At the r²SCAN level, Ga4Ag2Zr3 (C2/m, monoclinic) shows an average volume per atom of 18.1 Å3/atom.
At the r²SCAN level, Au3Ag2F6 (R-3c, rhombohedral) shows an average volume per atom of 15.5 Å3/atom.
At the r²SCAN+U level, PtNi2Li2O6 (C2/m, monoclinic) shows an average volume per atom of 9.8 Å3/atom.
According to r²SCAN+rVV10, InPbTlCl6 (P312, trigonal) has an average volume per atom of 31.6 Å3/atom.
At the r²SCAN level, AcAgSe2O6 (R-3, rhombohedral) shows an average volume per atom of 16.5 Å3/atom.
According to r²SCAN, YScCuAg (P4mm) has an average volume per atom of 20.3 Å3/atom.
At the r²SCAN+rVV10 level, C16H19BrO3S (P-1) shows an average volume per atom of 9.2 Å3/atom.
At the r²SCAN level, Rb2BO3H (Pnma, orthorhombic) shows an average volume per atom of 16.1 Å3/atom.
According to r²SCAN, Zn2Pt3Sc2 (C2/m, monoclinic) has an average volume per atom of 16.8 Å3/atom.
At the r²SCAN+rVV10 level, Ac4SbBr5 (C2/m) shows an average volume per atom of 37.5 Å3/atom.
According to r²SCAN, NbTa2B2 (P4/mbm, tetragonal) has an average volume per atom of 12.6 Å3/atom.
At the r²SCAN level, Pd2TiCa (P4/mmm, tetragonal) shows an average volume per atom of 18.6 Å3/atom.
According to r²SCAN, Pd5Au6Zn (Immm) has an average volume per atom of 16.1 Å3/atom.
According to r²SCAN+rVV10, C7H6N2O3S2 (C2/c, monoclinic) has an average volume per atom of 10.2 Å3/atom.
At the r²SCAN+rVV10 level, La8As3P4 (C2/m) shows an average volume per atom of 29.8 Å3/atom.
According to r²SCAN, Ga7Y2 (P-3m1, trigonal) has an average volume per atom of 18.9 Å3/atom.